Computed values

compound & case & functional & remark & result \\
\hline
a shorted capacitor of polar (Pca21) Hf0.5Zr0.5O2 (001) between O-ended RuO2(100) electrodes & 8 cation planes thick, ordered alloy, rutile RuO2 strained to fit the film, abrupt single-domain model, polarization counted from cubic fluorite, with 1/2 O added for each outermost cation at its top interface, polarized away from the top interface, planes counted from the interface that the polarization points away from & r²SCAN+rVV10 & not checked against measurements; the film became distorted at an interface & mean cation Bader charge in cation plane 7 2.66 e; mean cation Bader charge in cation plane 8 2.63 e \\
metal–ferroelectric–metal stack (P4mm KNbO3 (001) film, RhAl (001) electrodes with Rh termination, short-circuited) & 16 cation planes thick, NbO2 bottom and KO top terminations, RhAl electrodes in the CsCl structure coherently strained to the film, atomically sharp monodomain model, upward polarization (toward the top interface), layer index counted from the interface P points away from & r²SCAN+rVV10 & not checked against measurements; the electrode is strained by up to 5.6% & mean cation Bader charge in cation plane 7 2.85 e; mean cation Bader charge in cation plane 8 0.83 e; mean cation Bader charge in cation plane 9 2.85 e; mean cation Bader charge in cation plane 10 0.83 e; mean cation Bader charge in cation plane 11 2.85 e; mean cation Bader charge in cation plane 12 0.83 e \\
a shorted capacitor of wurtzite Al0.67Sc0.33N (0001) on Pt(111) and under Au(111) & 8 cation planes thick, ordered alloy with zigzag chains of the rarer cation, fcc Pt and fcc Au strained to fit the film, abrupt single-domain model, polarized toward the top interface, planes counted from the interface that the polarization points away from & r²SCAN+rVV10 & not checked against measurements & mean cation Bader charge in cation plane 7 2.24 e; mean cation Bader charge in cation plane 8 2.20 e \\
shorted Zn0.67Mg0.33O thin-film capacitor (wurtzite structure, (0001) orientation) with ZrB2(0001) electrodes terminated by boron & 8 cation monolayers, ordered supercell with zigzag chains of the less abundant cation, AlB2-type ZrB2 strained to match the film in-plane, atomically abrupt single-domain model, layers indexed from the P-tail interface & r²SCAN+rVV10 & not checked against measurements & mean cation Bader charge in cation plane 7 1.40 e; mean cation Bader charge in cation plane 8 1.31 e \\
wurtzite AlN(0001) capacitor with Ru(0001) electrodes under short-circuit boundary conditions & 8 cation planes thick, hcp Ru strained to fit the film, abrupt single-domain model, with 1/3 N added for each outermost cation at its top interface, polarized toward the top interface, planes counted from the interface that the polarization points away from & r²SCAN+rVV10 & not checked against measurements & mean cation Bader charge in cation plane 7 2.40 e; mean cation Bader charge in cation plane 8 2.28 e \\
Mo(110)/wz-Al0.67Sc0.33N(0001)/Mo(110) heterostructure under short-circuit conditions & 8 cation planes thick, ordered alloy with zigzag chains of the rarer cation, bcc Mo strained to fit the film, single domain, with In in place of all the outermost cations at its top interface, polarized toward the top interface, planes counted from the interface that the polarization points away from & r²SCAN+rVV10 & not checked against measurements; an interface reacted & mean cation Bader charge in cation plane 7 2.21 e; mean cation Bader charge in cation plane 8 0.82 e \\
metal–ferroelectric–metal stack (P4mm PbZr0.5Ti0.5O3 (001) film, NiAl (001) electrodes with Ni termination, short-circuited) & 16 cation planes thick, ending in (Zr,Ti)O2 below and PbO above, ordered alloy, CsCl-type NiAl strained to fit the film, abrupt single-domain model, polarized away from the top interface, planes counted from the interface that the polarization points away from & r²SCAN+rVV10 & not checked against measurements & mean cation Bader charge in cation plane 7 1.41 e; mean cation Bader charge in cation plane 8 2.47 e; mean cation Bader charge in cation plane 9 1.40 e; mean cation Bader charge in cation plane 10 2.47 e; mean cation Bader charge in cation plane 11 1.40 e; mean cation Bader charge in cation plane 12 2.47 e \\
IrO2/o-HfO2/IrO2 stack in short circuit ((001)-oriented Pca2_1 film, O-terminated (100) electrodes) & 8 cation planes thick, rutile IrO2 strained to fit the film, abrupt single-domain model, polarization counted from cubic fluorite, polarized from bottom to top, with one O moved from the film's outermost layer into the electrode at the top interface, one per 79 Å², neutral cell, planes counted from the interface that the polarization points away from & r²SCAN+rVV10 & not checked against measurements; the electrode is strained by up to 5.1%; the film became distorted at an interface & mean cation Bader charge in cation plane 7 2.65 e; mean cation Bader charge in cation plane 8 2.59 e \\
orthorhombic (Pca2_1) ZrO2(001) ferroelectric capacitor with Mo(110) electrodes at zero bias & 8 cation planes thick, bcc Mo strained to fit the film, abrupt single-domain model, polarization counted from cubic fluorite, with 1/2 N added for each outermost cation at its top interface, polarized away from the top interface, planes counted from the interface that the polarization points away from & r²SCAN+rVV10 & not checked against measurements & mean cation Bader charge in cation plane 7 2.67 e; mean cation Bader charge in cation plane 8 2.27 e \\